1. Sn$_2$Zr$_2$S$_4$Te$_3$Se, 2D form: GGA-PBEsol mean nearest-neighbour distance 2.639 Å, out-of-plane distance between the outermost atoms 3.329 Å, lattice parameter along the a axis 7.459 Å, cell length b 13.51 Å, mean nearest-neighbour (NN) distance of selenium for a coordination number of 3 2.731 Å, mean nearest-neighbour (NN) distance of tellurium for a coordination number of 3 2.946 Å
2. hexagonal AuPt (#187), point defect $\mathrm{Hg_{Au}}$, 1/18 substitution: GGA-PBE density of electronic states g(E) within roughly 0.4 eV on either side of the Fermi level 0.529 states/eV per atom
3. L21 Co$_2$CrSi, (110) surface, 3.9-Å-thick slab: optB88-vdW (remark: doubtful: it includes the strain energy of another functional's geometry) surface formation energy 2.3 J m⁻²
4. Cs2RbAgF6 (Fm-3m), neutral Cs-on-Rb antisite, 40-atom cell, from the pure elements: GGA-PBEsol defect formation energy 0.2 eV
5. monoclinic Sn$_3$Cd$_2$O$_8$ (#12), (100) surface, 10.6-Å-thick slab: r2SCAN meta-GGA surface formation energy 0.6 J m⁻²
6. L12 scandium trialuminide, point defect $\mathrm{V_{Sc}}^{0}$, Sc-rich limit, 32-atom supercell: GGA-PBE (remark: doubtful: it includes the strain energy of another functional's geometry) defect formation energy 2.3 eV
7. InGa2SbAs2 (P3m1), Cd substituting for Ga (next to 1 As and 3 Sb), 25% Cd: DFT-LDA density of electronic states g(E) within roughly 0.4 eV on either side of the Fermi level 0.161 states/eV per atom
8. 6H-zinc(II) sulfide, (10$\bar{1}$0) surface, 4.4-Å-thick slab: GGA-PBEsol surface formation energy 0.9 J m⁻²